Simulation summary

When O at an interstitial site in amorphous InGaZnO4 formed by cooling at 270 K/ps (at a site where it rests at charge 0 as a peroxide ion, with O bonded to Zn at 2.00 Å, In at 2.07 Å, Ga at 2.30 Å, and O bonded to Ga at 1.95 Å, In at 2.31 Å, In at 2.56 Å, Fermi level at the conduction band minimum, against ½O2) is calculated with r2SCAN (remark: a learned potential made the glass; not checked against measurements, and a related check on crystals missed; a single hole may be bound too weakly; one site in one model), the energy of formation for charge state -1 is 0.18 eV.

When wurtzite AlN with B on 8.33% of the cation sites, with the dopants filling whole columns along c (stress-free, Al44B4N48 cell, single domain) is calculated with r2SCAN (remark: not checked against measurements), the piezoelectric stress coefficient e33 is 1.44 C m⁻², the piezoelectric stress coefficient e31 is -0.53 C m⁻², the piezoelectric stress coefficient e15 is -0.22 C m⁻² and the e31,eff of a substrate-clamped thin film is -0.94 C m⁻².

We ran HSE06 on Ge(Si)-N(O) in alpha-quartz O2Si [P3221] (charge +1, spin 1, about C1 symmetry, nucleus: N with 1 Si at 1.81 Å and 1 Ge at 1.90 Å, part of the defect and with the most spin) and found that its smallest-magnitude principal value of the ¹⁴N hyperfine tensor is -15.3 MHz, its principal component of A(¹⁴N) with the second-largest magnitude is 50.4 MHz, its largest-magnitude principal value of the ¹⁴N hyperfine tensor is 51.8 MHz and its core polarisation term of the ¹⁴N isotropic HFCC is -44.1 MHz.

When Pb-doped anatase TiO2 with 1 Pb substituting for Ti and 1 oxygen vacancy per 16 formula units (lowest arrangement found, stress-free, space group Pm, the ideal anatase cell's axes a ≤ b) is calculated with PBEsol (remark: the same calculation in r2SCAN+rVV10 missed its lab check; the cell is polar, so this may be a frozen ferroelectric's response), the frequency of the soft mode polarized along a is 247 cm^-1, the frequency of the b-polarised soft phonon is 20 cm^-1, the frequency of the soft mode polarized along c is 325 cm^-1, the soft-mode share of the a-axis lattice permittivity is 0.14, the soft-mode fraction of the ionic dielectric constant along b is 0.81 and the soft-mode fraction of the ionic dielectric tensor component ε_ion,cc is 0.22.

When the gas-phase dissociative electron attachment e⁻ + FeCpH(CO)2 → FeH(CO)2 + Cp⁻ is calculated with PBE0-D3(BJ)//ωB97X-D3(BJ) (remark: not checked against measurements; the double hybrid and the other functionals disagree; a ground state's spin is unsure), the thermochemical threshold Eth(0 K) is 2.18 eV.

When the reaction Si-H* + Ru(cymene)(chd) → Si-Ru(chd)(cymene·H)* (Ru(cymene)(chd) = (1,3-cyclohexadiene)(p-cymene)ruthenium) on Si(100) (2×1) reconstructed surface with every dimer atom capped by one H (1.18 nm² cell) is calculated with rev-vdW-DF2//r²SCAN+rVV10 (remark: not checked against measurements; the product is barely a minimum), the reaction energy from the separated reactants to the adsorbed products is 0.34 eV.

We ran RPBE//rev-vdW-DF2 on Al(CH3)2F(ads) → Al(CH3)2(ads) + F(ads) on Al-terminated RuAl(100) and found that its activation barrier relative to the adsorbed reactant is 0.90 eV and its transition-state energy relative to the gas-phase reactant is -0.20 eV.

When substitutional Sn on the Ta site in amorphous Ta2N (mean over sites) is calculated with PBEsol on r²SCAN geometries (remark: not checked against measurements; a learned potential made the glass), the substitutional defect formation energy (bulk Sn and bulk Ta reservoirs) is 2.23 eV.

When the gas-phase dissociative ionization e⁻ + CoCl2(py) → CoCl2⁺ + pyridine + 2 e⁻ (py: pyridine) is calculated with B2GP-PLYP-D3(BJ)//ωB97X-D3(BJ) (remark: not checked against measurements), the thermochemical threshold Eth(0 K) is 12.00 eV.

We ran transition-state theory on rev-vdW-DF2//r²SCAN+rVV10 on the reaction [C2H5O]* + Ru(EtCp)2 → EtCp* + [C2H5O]Ru(EtCp) (Ru(EtCp)2 = bis(ethylcyclopentadienyl)ruthenium) at a full inhibitor layer of ethanol (bound by EtOH + OH* → C2H5O* + H2O; 4.1 per nm²) on amorphous TiO2 with 4.1×10¹⁴ OH/cm² (1.46 nm² cell, gas at 10 Pa) (remark: not checked against measurements; no saddle was found; one patch of a glass that a learned potential made; the products lie above the transition state; with estimated vibrations) and found that its log10 of the net turnover frequency in s⁻¹ at 150 °C, neglecting competing reactions is -25.4, its log10 of the net turnover frequency in s⁻¹ at 250 °C, neglecting competing reactions is -19.9 and its log10 of the net turnover frequency in s⁻¹ at 350 °C, neglecting competing reactions is -16.1.

We ran ωB97M-V/SMD//B3LYP-D4 with 12 explicit outer waters and a learned potential's vibrations on the aqueous conversion of [Pb(C3H4N2)(H2O)5]²⁺ (pentagonal pyramidal, singlet, ligand bound by 1 ring N, protonated at ring N) to [Pb(C3H4N2)(H2O)3]²⁺ (seesaw, singlet, ligand bound by 1 ring N, protonated at ring N) (balanced by liquid water; ligand, in any protonation state: pyrazole) (remark: not checked against measurements; unsure by about 10 kJ/mol) and found that its standard Gibbs energy change at 25 °C is 18.0 kJ mol⁻¹.

We ran harmonic transition-state theory on RPBE//rev-vdW-DF2 on CH3NH(ads) → CH3N(ads) + H(ads) on Si-terminated NiSi2(111) and found that its base-10 logarithm of the forward reaction rate constant in s⁻¹ at 200 °C is -5.5, its base-10 logarithm of the forward reaction rate constant in s⁻¹ at 300 °C is -2.4, its base-10 logarithm of the forward reaction rate constant in s⁻¹ at 400 °C is -0.2 and its base-10 logarithm of the per-site reverse rate constant in s⁻¹ at 300 °C and unit coverages is 7.3.

When the lithium–neon neutral-atom pair in isolation (lowest electronic state found, classical scattering by the repulsive part of the potential, by centre-of-mass energy) is calculated with scalar-relativistic PBE0 (remark: not checked against measurements), the σm at 100 eV is 1.17 Å², the σm at 300 eV is 0.466 Å², the σm at 1000 eV is 0.150 Å² and the σm at 3000 eV is 0.0455 Å².

We ran ωB97M-V/SMD//B3LYP-D4 on the fourth intermediate in the aqueous oxidation of the Ga-P bond of Ga(OH)2(H2O)-PH2 (a cluster model of GaP) by H2O2 with H3O⁺ (3 further explicit waters, etchant at 1 mol/L, its parts already together, multistep oxidation; at this point: with the bond whole and a new group other than water on the metal after the oxidant has split) and found that its WBI of the Ga–P bond to the leaving group is 0.71, its central Ga atomic charge (IAO) is 1.21 e and its partial charge on the leaving phosphorus from intrinsic atomic orbital analysis is 0.86 e.

When an O atom (bonded to 2 In and 1 Ga; 3.93 Å from the defect) at an O vacancy (charge 0; the missing O was bonded to 2 In and 2 Ga; nearest metals Ga at 1.8 Å, In at 1.8 Å, Ga at 2.2 Å, In at 2.8 Å and Ga at 3.5 Å) in non-crystalline In-Ga oxide of metal composition In:Ga = 1:2 is calculated with r2SCAN (remark: not checked against measurements; a learned potential made the glass; includes a lasting rearrangement of the glass; with the core hole its sign may differ), the initial-state O 1s core-level binding energy shift relative to the O average in the defect-free film is -0.26 eV and the initial-state chemical shift of the O 1s XPS binding energy from the same atom's defect-free value is -0.19 eV.

We ran r²SCAN on r²SCAN+rVV10 geometries on a Pca2_1 HfO2 (001) slab in vacuum (6 cation layers) (polar axis c, 1×2 cell, with 2 × (OH⁻ added on the positive face and H⁺ added on the negative face), doped with 1 Ba for Hf and 1 O vacancy per 52 Å² cell, dopants in the outermost cation layer at the polarization's positive face) (remark: not checked against measurements; sensitive to the arrangement of H) and found that its change in the vacuum level difference across the slab relative to the undoped slab (positively polarised face minus negatively polarised face) is 0.22 eV.

We ran CCSD(T)//ωB97X-D3(BJ) on gaseous GeMe(OH) (name: hydroxo(methyl)germanium) (remark: not checked against measurements) and found that its first vertical ionization energy is 8.86 eV, its adiabatic ionization energy is 8.53 eV, its vertical first electron affinity is 0.14 eV, its AEA is 0.28 eV and its vertical detachment energy (VDE) of the anion is 0.38 eV.

When ZnO (P63mc) with Al on 2.08% of the Zn sites (8.8×10²⁰ cm⁻³) (periodic array of neutral dopants, at the undoped r2SCAN lattice, no spin-orbit coupling) is calculated with TASK on r²SCAN geometries (remark: not checked against measurements), the valence-band shift ΔEv relative to the undoped crystal, aligned at the host cores is -0.033 eV, the unfolded spectral weight of the valence band maximum is 92 %, the percentage contribution of aluminum to the valence band maximum (VBM) is 0.0 %, the ΔE_CBM (doped minus undoped, host cores aligned) is -0.059 eV, the spectral weight retained by the conduction band edge is 100 % and the Al character at the bottom of the conduction band is 0.6 %.

We ran RPBE//rev-vdW-DF2 on the (10-12) surface of WAl5 [P6322] (outer planes as cut: AlW/Al2/Al2/Al2 at depths of 0.0/0.5/1.0/1.5 Å) (remark: not checked against measurements) and found that its γ_surf (at mid-range chemical potentials) is 1.93 J/m².

We ran optB88-vdW//rev-vdW-DF2 on the adsorbed Si(CH3)2(OC(CF3)(CHC(CF3)(O))) species on the (111) facet of Ir (remark: the same calculation in rev-vdW-DF2 missed its lab check) and found that its ΔEf (references: CH4(g), SiH4(g), H2O(g), HF(g), H2(g)) is 6.47 eV.

When a Pca2_1 ZrO2 (111) slab in vacuum (5 cation layers) (polar axis c, 1×2 cell, with 1 × (F⁻ added on the positive face and O replaced by F on the negative face) per 92 Å² cell) is calculated with r²SCAN+rVV10 (remark: not checked against measurements; includes the effect of the field from its faces' net charge), the slab excess energy over the bulk crystal and isolated HF and H2O at 0 K, divided by the combined area of both faces is 1.263 J/m², the energy with respect to the bulk monoclinic (P21/c) phase and isolated HF and H2O molecules at 0 K is 395.4 meV per cation and the surface charge-pair formation energy E_f with respect to the clean film (per pair, HF in, H2O out, favorable if negative) is -3.727 eV.

We ran r2SCAN on an O atom (bonded to 2 In and 2 Zn; 2.74 Å from the defect) at an O vacancy holding one H (charge -1; as H on metal; the missing O was bonded to 1 In, 1 Ga and 2 Zn; nearest metals In at 1.7 Å, In at 2.1 Å, Zn at 2.2 Å, Ga at 2.7 Å and Zn at 3.2 Å) in a-In–Ga–Zn–O with cation ratio In:Ga:Zn = 1:1:2 (remark: not checked against measurements; a learned potential made the glass; metals trap two of the electrons, and in HSE06 such forms are almost never as stable as charge +1; includes a lasting rearrangement of the glass; without the cell's charged background, about 0.2 eV higher per unit of positive charge; with the core hole its sign may differ) and found that its initial-state O 1s core-level binding energy shift relative to the O average in the defect-free film is 0.19 eV and its initial-state chemical shift of the O 1s XPS binding energy from the same atom's defect-free value is 0.04 eV.

When Mg on Si's site in beta-Si3N4 [P63/m] (charge 0, spin 1, about Cs symmetry, nucleus: Mg with 4 N at 1.91 to 2.02 Å, part of the defect, 1.98 Å from the atom with the most spin) is calculated with r²SCAN on HSE06 geometries (remark: the isotropic part lacks core polarization), the isotropic part of the ²⁵Mg hyperfine tensor is 2.68 MHz and the anisotropic ²⁵Mg hyperfine coupling constant b (A∥ = a + 2b) is -0.04 MHz.

We ran PBEsol + Landauer transport on Si substituting for Ti at the asymmetric 82° grain boundary (-1 3 -2)/(-1 0 1) in C54 TiSi2 (lowest arrangement found, 2.48 antisite atoms per nm², with a the shortest axis and c the longest) (remark: the same calculation in r2SCAN missed its lab check on pure metals' clean boundaries; includes any change in the boundary's own structure) and found that its excess specific resistance relative to the clean boundary is 0.24 fΩ m².